1. Zr₅SnGe₂ (I4/mcm, #140): r2SCAN plasma frequency 2.29 eV, rms band velocity at the Fermi level 2.15 ×10⁵ m/s, ρ0 × λ 21.8 ×10⁻¹⁶ Ω m², minimum plasma frequency 1.90 eV, maximum Drude plasma frequency 2.47 eV, resistivity × MFP along the best axis 19.7 ×10⁻¹⁶ Ω m²
2. YCu₈Ga₄ (I4/mmm, #139): r2SCAN plasma frequency 4.88 eV, rms band velocity at the Fermi level 6.51 ×10⁵ m/s, ρ0 × λ 14.2 ×10⁻¹⁶ Ω m², minimum plasma frequency 4.65 eV, maximum Drude plasma frequency 5.31 eV, resistivity × MFP along the best axis 12.3 ×10⁻¹⁶ Ω m²
3. YMgPd₄Ga₂ (P4/mmm, #123): r2SCAN plasma frequency 6.00 eV, rms band velocity at the Fermi level 7.14 ×10⁵ m/s, ρ0 × λ 9.99 ×10⁻¹⁶ Ω m², minimum plasma frequency 5.59 eV, maximum Drude plasma frequency 6.19 eV, resistivity × MFP along the best axis 9.57 ×10⁻¹⁶ Ω m²
4. BaCuAl₂ (Cmcm, #63): r2SCAN plasma frequency 4.09 eV, rms band velocity at the Fermi level 5.71 ×10⁵ m/s, ρ0 × λ 17.8 ×10⁻¹⁶ Ω m², minimum plasma frequency 3.29 eV, maximum Drude plasma frequency 4.53 eV, resistivity × MFP along the best axis 14.9 ×10⁻¹⁶ Ω m²